Calculated properties

According to r²SCAN+rVV10, In2TeSe4 (I4/m) has a formation energy from the elements of -0.49 eV per atom.
According to HSE06 hybrid DFT, BaMg2Bi2 (P-3m1) has a net magnetization of 0.00 μ_B/atom.
According to r²SCAN+rVV10, LiLaBi (P63/mmc) (remark: the magnetic order is undecided) has a largest site-resolved magnetic moment of 0.16 μB, a volume magnetization μ0M of 0.06 T, an abs((N_↑ − N_↓)/(N_↑ + N_↓)) at EF of 8 % and an energetic preference for ferromagnetism over the lowest-lying alternative ordering of 1 meV per magnetic atom.
According to r2SCAN meta-GGA, MgSnO3 (Pnma) has a D_calc of 5.78 g/cm3, an E_compound − E_competing phases of 74 meV atom⁻¹ and a crystal binding energy relative to isolated atoms of 4.94 eV per atom.
According to r2SCAN meta-GGA, BaSnI (R-3m) has a D_calc of 4.82 g/cm3, an E_compound − E_competing phases of 61 meV atom⁻¹, a crystal binding energy relative to isolated atoms of 3.52 eV per atom and a density of states at the Fermi level of 0.05 per eV per atom.
At the r²SCAN+rVV10 level, Pb3Mg4TiO12 (Pbca) shows a formation energy from the elements of -2.16 eV per atom.
According to r2SCAN meta-GGA, Au2ZrGa (Fm-3m) has a volume per atom of 18.1 Å^3/atom.
According to r²SCAN+rVV10, CsBCl4 (Pnma) has a formation energy from the elements of -1.65 eV per atom. As measured, CsBCl4 (phase not stated) has a formation enthalpy of -225 kcal/mol.